Crystal & Case & Method & Remark & Average number of cation neighbors of N & Average nearest-neighbor bond length of N [Å] & Average Bader charge of N [e] & min. V_O–N spacing [Å] & Smallest nitrogen–nitrogen spacing [Å] & Shortest distance from O vacancy to N [Å] \\
\hline
wurtzite ZnO (0001) slab model (space group P63mc, 7 cation layers, no substrate) & 2×2 cell, with 2 × (OH⁻ added on the positive face and H⁺ added on the negative face), doped with 2 N for O and 1 O vacancy per 36 Å² cell, dopants in the middle layers & r²SCAN+rVV10 & not checked against measurements & 4 & 1.920 & -1.41 & 3.18 & 3.18 & 3.18 \\